Simulation summary

| crystal | symmetry | system | functional | remark | result | expt. |
|---|---|---|---|---|---|---|
| CuNiTe | P4/nmm | (001) surface, 5.8 Å thick | SCAN+rVV10 | doubtful: it includes the strain energy of another functional's geometry | surface energy 0.6 J/m^2 | - |
| SiGe | Cm | (010) surface, 7.9 Å slab, dangling bonds saturated with H | HSE06@PBE | - | conduction band minimum below the vacuum level 3.1 eV | - |
| Al4CoIr2 | R-3m | - | WC | - | density of states N(E) averaged over approximately EF ± 0.2 eV 0.539 states/eV per atom | - |
| Sc2MgGeO6 | R3 | neutral antisite Mg on the Sc sublattice (MgSc) (site 1 of 2), 40-atom supercell, referenced to the pure elements | r2SCAN meta-GGA | - | E_f 5.1 eV | - |
| Zn2Au4FeMn | P4/mmm | - | DFT-LDA | - | calculated bandgap energy 0.0 eV | - |
| Al3GaAs4 | R3m | Pb atom occupying an Al lattice site (PbAl) (site 4 of 6), 1 out of 18 | MN15 | doubtful | calculated width of the largest electronic gap close to EF 1.447 eV; calculated HOMO-LUMO energy gap ΔEHL 1.447 eV; M_tot per cell 1 Bohr magnetons | undoped Ga0.25Al0.75As (alloy, F-43m): band gap 2.0 eV (300 K, indirect, Schottky barrier photoresponse) |
| Sr2Cu7AgAs4 | Pm | middle pair | SOGGA11 | - | density of states N(E) averaged over approximately EF ± 0.4 eV 0.237 states/eV per atom | - |
| Al2B3N5 | I-4m2 | - | HSE06 hybrid DFT | - | lattice parameter a 2.733 Å; unit-cell parameter c 20.05 Å | - |
| SrPbTi6O14 | Pm | - | r2SCAN meta-GGA | - | enthalpy of formation -3.2 eV per atom | - |
| Sc6S5 | C2/m | - | GGA-PBEsol | - | Debye temperature (elastic) 482.9 K | - |
| K2CsCl3 | Immm | (010) surface, 13.1 Å thick | HSE06 hybrid DFT | - | nearest-neighbor distance averaged over all atoms 3.215 Å; slab thickness d between the centres of the outermost atoms 10.37 Å; minimum nearest-neighbour distance 3.160 Å | - |
| CoMn2B2 | Cmmm | Ni atom occupying a Mn lattice site (NiMn), 25% Ni-doped | DFT-LDA | - | density of states N(E) averaged over approximately EF ± 0.4 eV 0.803 states/eV per atom; spin polarization P close to the Fermi level -16.55 %; M_tot per cell 7.617 Bohr magnetons; highest spin moment of any atom 1.614 Bohr magnetons | - |
| La2Pd6Al | R-3m | - | r2SCAN meta-GGA | - | density of states N(E) averaged over approximately EF ± 0.2 eV 0.320 states/eV per atom | - |
| AlB2N3 | P63/mcm | sheet, 5 layers | r2SCAN meta-GGA | - | ionization energy 5.5 eV | - |
| VCuO3 | Cm | (010) surface, 9.4 Å thick | HSE06 hybrid DFT | - | conduction band minimum below the vacuum level 4.6 eV | - |
| Cd2SeTe | Pmn21 | (100) surface, 4.5 Å film | r2SCAN meta-GGA | - | conduction band minimum below the vacuum level 3.5 eV | - |
| Cd5Hg3Te8 | P-4 | - | r2SCAN+rVV10 | - | calculated width of the largest electronic gap close to EF 0.533 eV; calculated HOMO-LUMO energy gap ΔEHL 0.533 eV | - |
| MoSi3C4 | P1 | neutral C vacancy (site 1 of 4), 32-atom cell, from the pure elements | SCAN+rVV10 | doubtful: it includes the strain energy of another functional's geometry | E_f 3.0 eV | - |
| Cu3Si2 | R-3m | (10-11) surface, 6.9 Å thick | HISS | - | density of states N(E) averaged over approximately EF ± 0.2 eV 0.290 states/eV per atom | - |
| YPtGa4 | Cmcm | (110) surface, 8.1 Å film | r2SCAN+SOC | - | work function φ 3.9 eV | - |
| Ba2Zn3Ga4Sn | P-4m2 | neutral Ga vacancy (site 1 of 3), 30-atom cell, from the pure elements | HSE06 hybrid DFT | doubtful: it includes the strain energy of another functional's geometry | E_f 1.0 eV | - |
| VMgO2 | C2/m | Y atom occupying a Mg lattice site (Y_Mg), 1 out of 8 | r2SCAN meta-GGA | - | M_tot per cell 0.919 Bohr magnetons; highest spin moment of any atom 2.308 Bohr magnetons | - |
| MnZr4 | I4/m | - | GGA-PBEsol | - | density of states N(E) averaged over approximately EF ± 0.2 eV 1.084 states/eV per atom; shear modulus (VRH average) 32.14 GPa; VRH-averaged elastic modulus E 87.70 GPa; C11 160.2 GPa; C12 84.28 GPa; C13 68.99 GPa | - |
| Mg2SrP2 | P-3m1 | (11-20) surface, 6.4 Å thick | r2SCAN meta-GGA | - | calculated direct band gap 1.505 eV | - |